formula & case & theory & remark & initial-state Zn 1s core-level shift (CLS) from the mean Zn binding energy in the defect-free film [eV] & defect-induced initial-state shift in the Zn 1s binding energy of the same atom [eV] \\
\hline
amorphous InGaZnO4 (a-InGaZnO4) & Zn atom (bonded to 4 O; 2.33 Å from the defect) at interstitial H (charge -1; as a hydroxyl; nearest metals Zn at 2.3 Å, In at 2.4 Å, Zn at 2.4 Å, Zn at 2.5 Å and Zn at 2.8 Å) & r²SCAN & not checked against measurements; a learned potential made the glass; it may ionize in a larger cell; metals trap two of the electrons, and in HSE06 such forms are almost never as stable as charge +1; includes a lasting rearrangement of the glass; without the cell's charged background, about 0.2 eV higher per unit of positive charge; with the core hole its sign may differ & 0.48 & 0.59 \\